At the MACE-MPA-0 (machine-learned potential) level, Y₆WS₁₂ (space group R-3, No. 148) shows a volume of 23 Å³ per atom.